r2SCAN run on VTi₂Mg₃N₆ [P1̄, no. 2] finished: V/N = 10 Å³ per atom
r2SCAN run on Zn₃IrSr₂ [Fmmm, no. 69] finished: V/N = 24 Å³ per atom
r2SCAN run on IrRuZnBa₃O₉ [P3̄m1, no. 164] finished: V/N = 14 Å³ per atom
r2SCAN run on Cu₅Mg₄Sc [P4/mmm, no. 123] finished: V/N = 16 Å³ per atom
r2SCAN run on Li3AgCl4 [Pmn21] finished: V/N = 22 Å³ per atom
r2SCAN+rVV10 run on FeSrGe [P4/nmm, no. 129] finished: V/N = 22 Å³ per atom
r2SCAN+rVV10 run on GdTl₂P₂S₇ [C2/m, no. 12] finished: V/N = 25 Å³ per atom
r2SCAN run on In₂Pt₃ [P6₃/mmc, no. 194] finished: V/N = 19 Å³ per atom
r2SCAN+U+rVV10 run on MnK₂Br₄ [P2₁/m, no. 11] finished: V/N = 33 Å³ per atom
r2SCAN run on FeCa₆N₅ [P6₃/mcm, no. 193] finished: V/N = 17 Å³ per atom
r2SCAN run on calcium thiosilicate (Ca₂SiS₄) [P2₁/m, no. 11] finished: V/N = 22 Å³ per atom
r2SCAN+rVV10 run on NpAg₂K₂Se₄ [C2/m, no. 12] finished: V/N = 26 Å³ per atom
r2SCAN run on Sn₃Sc₅Se [P6₃/mcm, no. 193] finished: V/N = 22 Å³ per atom
r2SCAN+U run on PuPbKCl₆ [P4₂nm, no. 102] finished: V/N = 34 Å³ per atom
r2SCAN run on Zn₃NbHf₂ [P4/mmm, no. 123] finished: V/N = 17 Å³ per atom
r2SCAN run on IrFeZr [Imma, no. 74] finished: V/N = 16 Å³ per atom
r2SCAN run on Ga₂CuIr₂FeHf₂ [P4̄m2, no. 115] finished: V/N = 15 Å³ per atom
r2SCAN run on NbScSb [Pnma, no. 62] finished: V/N = 21 Å³ per atom
r2SCAN run on SrPt6B4 [P-3m1] finished: V/N = 16 Å³ per atom
r2SCAN run on GaZn₄Ag [C2/c, no. 15] finished: V/N = 16 Å³ per atom
r2SCAN run on ZrZn5 [P6/mmm] finished: V/N = 15 Å³ per atom
r2SCAN run on AmNp₂O₆ [P3̄m1, no. 164] finished: V/N = 13 Å³ per atom
r2SCAN run on Li2Sc2ZrS6 [C2/m] finished: V/N = 20 Å³ per atom
r2SCAN run on SnAgTm [P6̄2m, no. 189] finished: V/N = 23 Å³ per atom